Calculated properties

Compound, Symmetry, System, Method, Remark, Result
Mn2AuAl, P4/mmm, -, PET-OMat-S (machine-learned potential), -, elastic constant C11 90.18 GPa; elastic constant C12 138.2 GPa; elastic constant C13 89.34 GPa; elastic constant C33 164.9 GPa; elastic constant C44 66.14 GPa; Γ-point frequency of the computational cell's topmost phonon branch 271.5 1/cm
Ba2ZrTiO6, Fm-3m, at 10 GPa, PBE, doubtful, direction-averaged hole mass m_h (harmonic mean) 1.204 mₑ
YInTe₂Cl₂, -, 2D form, GLLB-SC, -, m_e* 0.88 mₑ
Ta₂TiSi₆, "C222, No. 21", "[010] axis strained by -3%, remaining dimensions unchanged", PBEsol, -, mean density of states in a window of roughly ±0.2 eV centred on E_F 0.224 states/eV per atom; total energy per atom referenced to zero strain 16.84 meV atom⁻¹; uniaxial stress σ (positive in tension) -13.11 GPa